Cs2SnCd2Te4 in C2/m by DFT (PBEsol) => E_f -0.6 eV/atom
Ge2SnS2Te in P3m1, No. 156 by hybrid DFT (HSE06) => E_f -0.2 eV/atom